Computed values

Fm-3m LiI(100) on P63mc CdSe(10-10) | r2SCAN+rVV10 | W_sep 0.335 J/m2 | closest atomic contact across the interface 2.52 angstrom | dipole-induced potential shift at the interface -0.620 eV
Fm-3m KF(100) on Pnma Cd2GeAs4(001) | r2SCAN+rVV10 | W_sep 0.176 J/m2 | closest atomic contact across the interface 3.49 angstrom | dipole-induced potential shift at the interface -0.309 eV
cubic MgSe2 (100) with a cubic SrTiO3 (100) overlayer | r2SCAN+rVV10 | W_sep 0.688 J/m2 | closest atomic contact across the interface 1.92 angstrom | dipole-induced potential shift at the interface -0.561 eV
Sr-terminated SrZrO3 (010)–Zr (0001) interface | r2SCAN+rVV10 (remark: this method failed a lab check: a work of adhesion's change between two substrates) | W_sep 1.57 J/m2 | work of adhesion (capped at twice the metal surface energy) 1.57 J/m2 | Young contact angle θY 101 degrees
hexagonal V2AlC (0001) with a rutile RuO2 (100) overlayer, fit 2 | r2SCAN+rVV10 | W_sep 5.53 J/m2 | closest atomic contact across the interface 1.93 angstrom | interfacial contact potential 0.880 eV
hexagonal Cr2AlC (10-10) with a cubic LaS (100) overlayer | r2SCAN+rVV10 | W_sep 1.28 J/m2 | closest atomic contact across the interface 2.37 angstrom | interfacial contact potential -2.43 eV
cubic NaCl (100) with a fcc Pt (100) overlayer, fit 2 | r2SCAN+rVV10 (remark: this method failed a lab check: work of separation) | W_sep 0.605 J/m2
F-43m GaAs(110) on P42/mnm GeO2(110) | r2SCAN+rVV10 | W_sep 0.638 J/m2 | closest atomic contact across the interface 1.93 angstrom | dipole-induced potential shift at the interface -1.56 eV